First-principles data

The chlorine–oxygen complex (Cl_C–O_i) in 4H-carborundum (4H polytype, charge 0, Cs symmetry, local vibrational mode: the only one found about its light atoms) was studied in RPBE at r2SCAN's lattice, where its harmonic wavenumber equals 1023 cm^-1. An ordered monolayer of C6H6O (R-OH → RO* + H*, R = phenyl, H* on a surface anion) on bare tetragonal SrTiO3(001), TiO2-ended (2.2 molecules per nm², 2 per cell) was studied in rev-vdW-DF2 (remark: this kind of calculation missed its lab check; such tilts were far too large), where its average tail tilt angle from the surface normal equals 66 deg. Within r2SCAN+rVV10, a free-standing (0001) film of 4 cation layers cut from hexagonal (P-3m1) La2O3 (N-substituted ending, 1 replacements of 3 O by 2 N per face per 53 Å² cell, 2×2, hkl relative to a 3.9 Å × 3.9 Å × 6.1 Å cell) (remark: the same calculation in HSE06 missed its lab check; the k-mesh can miss a band edge) is found to have an ionization energy from the bulk VBM averaged over both surfaces of 5.38 eV. copper-doped ZnTe (F-43m) with a dopant concentration of 5.6×10²⁰ atoms/cm³ (3.12% of the zinc replaced) (periodic dopant array, charge state q = 0, cell fixed to the undoped r2SCAN+rVV10 lattice, no SOC) was studied in r²SCAN (remark: not checked against measurements), where its E_v(doped) − E_v(undoped) for the lowest sublevel of the split edge equals -0.495 eV, its lowest-sublevel spectral weight of the split valence band edge E_v equals 11 %, its doping-induced shift of the second-lowest VBM-derived level equals 0.142 eV and its weight of the second-lowest split VBM level in the spectral function equals 87 %. Within r²SCAN, platinum at the aluminum position (Pt_Al) in 2H-aluminium nitride (net magnetization 2 μB (q = -1), 1 μB (q = -2)) (remark: such energies were too low in their lab check) is found to have a photon energy of vertical emission on electron capture at charge -1, if radiative of 1.06 eV, a vertical optical ionization energy, electron to the conduction band, initial charge state -2 of 2.69 eV, a vertical emission energy for radiative capture of a hole by the defect in charge state -2 of 2.21 eV and a vertical absorption energy for exciting a valence band electron to the defect at charge -1 of 3.84 eV. Within rev-vdW-DF2, H2O/PtSi(011) (b < a < c setting, Si-terminated) with 15.8 Si/nm² preadsorbed (in-plane cell area 1.58 nm²) (remark: the surface itself rearranges; the search may have missed a lower arrangement of the layer) is found to have a q_ads (Bader) of -0.06 e, an adsorption-induced work function shift Δφ of -0.33 eV and a highest harmonic vibrational frequency of the adsorbate of 3586 cm^-1. Within LDA, an SnS-type monolayer of SnSiSeTe (Si and Te above, Sn and Se below) (in a form with no polar shift, on its own relaxed lattice) (remark: not checked against measurements; the gap closes, so it's sensitive to the k-mesh) is found to have an energy difference ΔE relative to the polar phase of 10.61 meV per 4-atom cell. Within HISS, vacant O site near the boundary between non-crystalline Al2O3 and non-crystalline SiO2 (0.5 Å into the amorphous SiO2 from interface 1, total charge 0, reaction: the O vacancy + H2 → 2 H on its cations) (remark: one path at one site in one model; not checked against measurements) is found to have a barrier for the forward reaction of 2.54 eV, an activation energy of the reverse reaction of 2.98 eV and a reaction energy, ΔE of -0.45 eV.